Crystal; Space group; Case; Method; Remark; Result
Pd₇InSb₂; I4/mmm, no. 139; neutral Pd vacancy (8-fold site), 30-atom supercell, referenced to the pure elements; r2SCAN meta-GGA; -; E_f 1.02 eV
α-gadolinium(III) sulfide; -; -; HSE06 hybrid DFT; doubtful: it includes the strain energy of another functional's geometry; enthalpy of formation -2.27 eV atom⁻¹
α-thorium chloride(110) surface; -; t_film = 9.1 Å; HSE06 hybrid DFT; -; ionization energy 9.24 eV
SrMg₄; I4/m, no. 87; -; HISS; -; mean density of states in a window of roughly ±0.2 eV centred on E_F 0.386 states/eV per atom